First-principles data

Cs3CoH6 (Fm-3m), neutral H vacancy, 30-atom cell, from the pure elements by MACE-MPA-0 (machine-learned potential) → E$_{form}$ 0.89 eV
monoclinic AuCu$_{4}$Si (C2/m), $\mathrm{Cu_{Au}}^{0}$ defect, 24-atom cell, from the pure elements by r2SCAN → E$_{form}$ 0.36 eV
tetragonal Nb$_{5}$W$_{4}$Al (P4/mmm), $\mathrm{Al_{W}}^{0}$ defect (14-fold site), 40-atom cell, from the pure elements by r2SCAN → E$_{form}$ -0.07 eV
triclinic Y$_{6}$Ge$_{2}$As$_{3}$Se (P$\bar{1}$), $\mathrm{As_{Ge}}^{0}$ defect, 36-atom cell, from the pure elements by PET-MAD-S 1.6 (machine-learned potential) → E$_{form}$ -2.15 eV
rhombohedral Y$_{2}$VIr$_{3}$ (R$\bar{3}$m), $\mathrm{Va_{V}}^{0}$ defect, 24-atom cell, from the pure elements by MACE-MPA-0 (machine-learned potential) → E$_{form}$ 1.77 eV
triclinic Hg$_{2}$Zn$_{5}$Se$_{2}$Te$_{5}$ (P1), $\mathrm{v_{Zn}}^{0}$ defect (site 5 of 5), 28-atom cell, from the pure elements by r2SCAN → E$_{form}$ 2.55 eV
GaAl3P3As (Amm2), neutral P-on-Ga antisite, 32-atom cell, from the pure elements by HSE06 (remark: doubtful: it includes the strain energy of another functional's geometry) → E$_{form}$ 3.05 eV
tetragonal Ag$_{5}$Al (P4/mmm), $\mathrm{Ag_{Al}}^{0}$ defect, 24-atom cell, Ag-rich by r2SCAN+D3(BJ)-ATM → E$_{form}$ 0.04 eV
rhombohedral Hf$_{3}$Zr$_{2}$CN$_{4}$ (R3m), $\mathrm{v_{N}}^{0}$ defect (site 2 of 4), 30-atom cell, from the pure elements by HSE06 (remark: doubtful: it includes the strain energy of another functional's geometry) → E$_{form}$ 3.20 eV
triclinic Ba$_{9}$In$_{4}$N (P$\bar{1}$), $\mathrm{v_{In}}^{0}$ defect, 28-atom cell, from the pure elements by r2SCAN+SOC (remark: doubtful: it includes the strain energy of another functional's geometry) → E$_{form}$ 1.20 eV
Tl2SeBr6 (I4/m), neutral Se-on-Br antisite (site 1 of 2), 36-atom cell, from the pure elements by r2SCAN+rVV10 → E$_{form}$ 2.06 eV
monoclinic HfTiS$_{2}$Se$_{2}$ (Pm), $\mathrm{v_{S}}^{0}$ defect (next to 1 Hf and 2 Ti), 24-atom cell, from the pure elements by rev-vdW-DF2 → E$_{form}$ 2.59 eV
monoclinic Ge$_{5}$Si$_{2}$C$_{9}$ (Pm), $\mathrm{v_{C}}^{0}$ defect (site 1 of 9), 32-atom cell, from the pure elements by PBEsol → E$_{form}$ 0.38 eV
rhombohedral Be$_{3}$CdZn$_{3}$S$_{7}$ (R3m), $\mathrm{v_{Zn}}^{0}$ defect (site 2 of 3), 42-atom cell, from the pure elements by r2SCAN → E$_{form}$ 4.34 eV
V2WMoTe8 (P3m1), neutral Mo vacancy, 48-atom cell, from the pure elements by r2SCAN+rVV10 (remark: doubtful) → E$_{form}$ 3.37 eV
hexagonal Ti$_{3}$Co$_{2}$Al$_{3}$ (P$\bar{6}$2m), $\mathrm{Ti_{Co}}^{0}$ defect, 24-atom cell, from the pure elements by HSE06 (remark: doubtful: it includes the strain energy of another functional's geometry) → E$_{form}$ 2.43 eV